| crystal | case | functional | remark | per-cell infrared absorption intensity for light polarized normal to the surface [km/mol] |
|---|---|---|---|---|
| α-cristobalite SiO2(101) surface with 4.9 single silanol groups per nm² | band of the antisymmetric Si-O stretch of O bonded to C and Si (mixed with the skeletal bend at Si bonded to C and three O; 2 modes per cell) at the reacting site after the step O-H* + Si(nPr)(OMe)3 → O-Si(nPr)(OMe)2* + MeOH, supercell cross-section 1.6 nm² | PBEsol | not checked against measurements; the product may have lower forms | 8.5 |